Q: What does r²SCAN ΔSCF give for a Ti atom (bonded to 1 H at 1.74 Å and 6 N at 2.13 to 2.19 Å; bonded to the added H; 2.2 Å into the electrode from the electrode's outer plane) at interstitial H (3.2 Å into the electrode from the electrode's outer plane) in a stack of amorphous SiO2 between TiN(001) electrodes with 1.7 more O per nm² (remark: atoms' shifts narrowly missed their lab check; one small model of the interface)?
A: The core-level Ti 2p binding-energy shift (relative to the same atom without the defect) is -0.02 eV.

Task: estimate the PBEsol ΔSCF on r²SCAN geometries result for the Ti–N complex (Ti_Mg–N_O) in MgO [Fm-3m] (charge +1, atom: Ti with 1 N at 1.82 Å and 5 O at 2.04 to 2.25 Å, part of the defect) (remark: such values missed their lab check, which had only other elements).
Answer: core-level Ti 2p binding-energy shift (relative to Ti on Mg's site at charge +2) -1.44 eV

Q: What does HSE06 ΔSCF on r²SCAN geometries give for the F–Ti complex (F_i–Ti_Hf) in monoclinic HfO2 (charge -1, atom: Ti with 7 O at 1.86 to 2.49 Å, part of the defect) (remark: such values missed their lab check, which had only other elements)?
A: The core-level Ti 2p binding-energy shift (relative to Ti on Hf's site at charge 0) is -0.35 eV.

Q: What does PBEsol ΔSCF on r²SCAN geometries give for a Ti atom (bonded to 1 O at 1.92 Å and 4 N at 2.00 to 2.29 Å; bonded to the added N; in the electrode's outer plane that the polarization points away from) at interstitial N (1.4 Å outside the electrode's outer plane that the polarization points away from) in a stack of TiN(111)/Hf0.5Zr0.5O2 (orthorhombic)/TiN(111) + 5.6 O/nm² (remark: atoms' shifts narrowly missed their lab check; one small model of the interface; the oxide has a head-to-head domain wall; includes a wider rearrangement of the stack; atoms move off their sites)?
A: The core-level Ti 2p binding-energy shift (relative to the same atom without the defect) is -0.18 eV, the initial-state part of the Ti 2p shift (relative to the same atom without the defect) is -0.37 eV and the final-state (screening) part of the Ti 2p shift (relative to the same atom without the defect) is 0.19 eV.

Task: estimate the PBEsol ΔSCF on r²SCAN geometries result for a Ti atom (bonded to 2 O at 1.92 to 2.06 Å, 4 N at 2.01 to 2.64 Å and 1 C at 2.08 Å; bonded to the added C; 0.4 Å outside the electrode's outer plane) at C on N's site (in the electrode's outer plane) in a stack of monoclinic ZrO2(010) between TiN(001) electrodes with 5.5 more O per nm² (remark: atoms' shifts narrowly missed their lab check; one small model of the interface).
Answer: core-level Ti 2p binding-energy shift (relative to the same atom without the defect) -0.22 eV, initial-state part of the Ti 2p shift (relative to the same atom without the defect) -0.35 eV and final-state (screening) part of the Ti 2p shift (relative to the same atom without the defect) 0.13 eV

Q: What does LAK ΔSCF on r²SCAN geometries give for a Ti atom (bonded to 1 H at 1.95 Å, 3 N at 2.03 to 2.10 Å and 1 O at 2.21 Å; bonded to the added H; in the electrode's outer plane) at interstitial H (0.9 Å outside the electrode's outer plane) in a stack of MIM structure with a monoclinic HfO2(001) dielectric and TiN(111) electrodes (remark: atoms' shifts narrowly missed their lab check; one small model of the interface)?
A: The core-level Ti 2p binding-energy shift (relative to the same atom without the defect) is 0.00 eV.

Q: What does PBEsol ΔSCF on r²SCAN geometries give for Ir on Ti's site in tetragonal SrTiO3 [I4/mcm] (charge -1, atom: Ti with 6 O at 1.88 to 1.98 Å, 3.9 Å from the defect) (remark: such values missed their lab check, which had only other elements)?
A: The core-level Ti 2p binding-energy shift (relative to the perfect crystal) is -0.43 eV.

Q: What does HSE06 ΔSCF on r²SCAN geometries give for Tc on Ti's site in rutile TiO2 [P42/mnm] (charge +3, atom: Ti with 6 O at 1.83 to 2.14 Å, 3.6 Å from the defect) (remark: such values missed their lab check, which had only other elements)?
A: The core-level Ti 2p binding-energy shift (relative to the perfect crystal) is -0.14 eV.

Q: What does HSE06 ΔSCF on r²SCAN geometries give for the O–Ti complex (O_i–Ti_In) in bixbyite In2O3 [Ia-3] (charge -1, on the In site with 6 O at 2.13 to 2.23 Å, atom: Ti with 7 O at 1.81 to 2.61 Å, part of the defect) (remark: such values missed their lab check, which had only other elements)?
A: The core-level Ti 2p binding-energy shift (relative to Ti on In's site at charge +1) is -1.23 eV.

Task: estimate the PBEsol ΔSCF on r²SCAN geometries result for the O–Ti complex (O_i–Ti_Si) in 4H-SiC (4H polytype, charge 0, on the C site with 4 Si at 1.88 to 1.90 Å and the Si site with 4 C at 1.88 to 1.89 Å, atom: Ti with 1 O at 1.91 Å and 4 C at 2.01 to 2.04 Å, part of the defect) (remark: such values missed their lab check, which had only other elements).
Answer: core-level Ti 2p binding-energy shift (relative to Ti on Si's site at charge 0) -0.16 eV